| crystal | space group | method | result |
|---|---|---|---|
| P3Ra | C2/m, #12 | r²SCAN+rVV10 | mean Bader basin volume (Ra) 30.6 Å³; mean Bader basin volume (P) 24.5 Å³ |
| AsHf2 | Pnma, #62 | r2SCAN meta-GGA | mean Bader basin volume (Hf) 17.5 Å³; mean Bader basin volume (As) 22.8 Å³ |
| AlLaNi2 | P63/mmc, #194 | r2SCAN meta-GGA | mean Bader basin volume (La) 23.1 Å³; mean Bader basin volume (Ni) 19.9 Å³; mean Bader basin volume (Al) 10.9 Å³ |
| CaO13P3Sb3 | P21/m, #11 | r2SCAN meta-GGA | mean Bader basin volume (Ca) 14.8 Å³; mean Bader basin volume (Sb) 17.6 Å³; mean Bader basin volume (P) 2.9 Å³; mean Bader basin volume (O) 17.1 Å³ |
| ZnMnIrO6 | P-31c | r²SCAN+U | mean Bader basin volume (Zn) 8.9 Å³; mean Bader basin volume (Mn) 6.5 Å³; mean Bader basin volume (Ir) 10.6 Å³; mean Bader basin volume (O) 11.3 Å³ |
| CoIrLa6Rh2 | R3, #146 | r2SCAN meta-GGA | mean Bader basin volume (La) 28.0 Å³; mean Bader basin volume (Co) 26.0 Å³; mean Bader basin volume (Rh) 31.1 Å³; mean Bader basin volume (Ir) 33.2 Å³ |
| ORhY3 | Cmcm, #63 | r2SCAN meta-GGA | mean Bader basin volume (Y) 17.3 Å³; mean Bader basin volume (Rh) 34.6 Å³; mean Bader basin volume (O) 14.3 Å³ |
| AlCa2Zn | P4/mmm, #123 | r2SCAN meta-GGA | mean Bader basin volume (Ca) 15.3 Å³; mean Bader basin volume (Zn) 32.2 Å³; mean Bader basin volume (Al) 37.9 Å³ |
| Cd2Cl5Na | Cmcm, #63 | r²SCAN+rVV10 | mean Bader basin volume (Na) 9.2 Å³; mean Bader basin volume (Cd) 16.2 Å³; mean Bader basin volume (Cl) 31.5 Å³ |
| Ba2Cu2IrO6 | C2/m, #12 | r²SCAN+U | mean Bader basin volume (Ba) 22.8 Å³; mean Bader basin volume (Cu) 12.2 Å³; mean Bader basin volume (Ir) 10.9 Å³; mean Bader basin volume (O) 12.6 Å³ |
| (NH4)3P3O6N3H3·H2O | P21, #4 | r²SCAN+rVV10 | mean Bader basin volume (P) 3.2 Å³; mean Bader basin volume (O) 18.0 Å³; mean Bader basin volume (N) 16.6 Å³; mean Bader basin volume (H) 2.4 Å³ |
| Ge2Pt2Zn3 | P63/mmc, #194 | r2SCAN meta-GGA | mean Bader basin volume (Pt) 21.5 Å³; mean Bader basin volume (Zn) 12.6 Å³; mean Bader basin volume (Ge) 17.5 Å³ |